BaScCu2Ge2 [P-3m1, #164], in the BaYCu2Ge2 lattice | MS2 | DOS near E_F (about ±0.2 eV): 0.433 states/eV per atom
Fe6SnGe [P4/mmm, #123] | PBEsol | DOS near E_F (about ±0.2 eV): 0.826 states/eV per atom | DOS spin polarization near E_F: -65.17 % | G_H: 65.89 GPa | Hill Young's modulus E_H: 177.4 GPa | c11: 242.5 GPa | c12: 160.7 GPa
A15 Ta3Au [Pm-3n], +0.5% uniaxial strain along [001] | HSE12s | DOS near E_F (about ±0.2 eV): 1.129 states/eV per atom | total energy per atom referenced to zero strain: 0.473 meV atom⁻¹ | uniaxial stress (+ tensile, − compressive): 1.851 GPa
MgSc2Pd3 [P4/mmm] | mBEEF (remark: doubtful) | DOS near E_F (about ±0.2 eV): 0.454 states/eV per atom
BaAgAu2Zn [I-4m2, #119] | optB86b-vdW | DOS near E_F (about ±0.2 eV): 0.436 states/eV per atom
HfZr3C4 [Pm-3m] | LDA | DOS near E_F (about ±0.2 eV): 0.143 states/eV per atom
MnGa2Al6 [P-62m] | r²SCAN+rVV10 | DOS near E_F (about ±0.2 eV): 0.321 states/eV per atom
ZrPt2Ni [P4/mmm] | SCAN | DOS near E_F (about ±0.2 eV): 0.236 states/eV per atom | mean Fermi speed: 3.038 10⁵ m/s
CuPdAs [F-43m, #216] | PBEsol | DOS near E_F (about ±0.2 eV): 0.506 states/eV per atom | mean Fermi speed: 7.719 10⁵ m/s
MgZn2WAs4 [I-42m] | LDA | DOS near E_F (about ±0.2 eV): 0.126 states/eV per atom
PdInSn [P63mc] | LDA | DOS near E_F (about ±0.2 eV): 0.355 states/eV per atom
PbGe5Si2 [P3m1] | HSE06 | DOS near E_F (about ±0.2 eV): 0.100 states/eV per atom